DFT results

r2SCAN+rVV10 run on Si₂₇C₁₈O₄₅H₅₄ model of organosilicate glass (SiCOH) with a methyl-to-silicon ratio of 2:3, reaction Si-CH3 + H2S → Si-SH + CH4 of one molecule with one Si-CH3 bond, mean over 3 typical bonds (remark: this method missed its lab check on reaction energies; the glass is a bond-switching model) finished: reaction energy ΔE (from the isolated molecule and bare glass, byproduct released as gas, negative if favorable) = -0.67 eV
RPBE//r2SCAN+rVV10 run on hydroxylated monoclinic HfO₂(001), with 7.6 bridging OH per nm², after replacing 7.6 OH per nm² by Cl, reaction OH(surface) + HCl(g) → Cl(surface) + H2O(g), 1.05 nm² cell (remark: not checked against measurements) finished: avg. reaction energy, zero to current coverage = 0.29 eV, mean differential reaction energy over the coverage step from 5.7 per nm² to this coverage = 0.97 eV